{"compound": "Cu2InAlO4", "space_group": "P-3m1", "method": "LDA (VWN)", "calculated bandgap energy [eV]": 0.71}
{"compound": "MnFeCo3Ni3", "space_group": "P-4m2", "system": "(001) biaxial strain, ε = -1%", "method": "GGA-PBE", "calculated bandgap energy [eV]": 0.00}
{"compound": "ordered Hf0.5Ti0.5O2", "space_group": "Pnc2", "system": "(001) biaxial strain, ε = +2.4%", "method": "PBE0", "calculated bandgap energy [eV]": 5.23, "experiment": "Hf0.5Ti0.5O2 (orthorhombic, Pbcn): optical gap = 3.42 eV (film, annealed, indirect allowed transition, XPS Hf:Ti 0.38:0.62, optical absorption)"}
{"compound": "SrMg2Sb2", "space_group": "P-3m1", "method": "PBE0@PBE", "calculated bandgap energy [eV]": 2.20}